Simulation summary

1. cadmium metal (space group Fm-3m), at 8 GPa: MACE-MPA-0 (machine-learned potential) bulk modulus K 87 GPa [experiment: Cd (hexagonal close-packed, P63/mmc) at ambient pressure: bulk modulus 46.74 GPa]
2. inverse perovskite lithium barium hydride: LAK bulk modulus K 40 GPa
3. AgCo5Cu2 (space group Pm): MACE-MPA-0 (machine-learned potential) bulk modulus K 159 GPa
4. FeAu4 (space group R-3m): MACE-MPA-0 (machine-learned potential) bulk modulus K 128 GPa
5. Co6Pd (space group P-3m1): MEAM (force field) bulk modulus K 212 GPa
6. InGa3N4 (space group P3m1): PBE bulk modulus K 154 GPa
7. kesterite Cu2O4SnZn: MACE-MPA-0 (machine-learned potential) bulk modulus K 104 GPa
8. Cl4N4Ti3Zr (space group Cmm2): PET-OMat-S+D3(BJ) (machine-learned potential) bulk modulus K 48 GPa